Calculated properties

formula, system, method, remark, energy of the transition state relative to the neutral passivated site alone and a free H atom [eV]
interfacial As dangling bond (two Ga and one As back-bond) in Al2O3 on As-terminated GaAs(001), "1.2 Å into the GaAs from interface 1, the upper As-terminated (001) face of GaAs against Al2O3, total charge 0, reaction: among the atoms of As• + HCl, a step that breaks Cl-H and forms As-H", RPBE, one path at one site in one model; a more direct path may be much lower; not checked against measurements, -1.15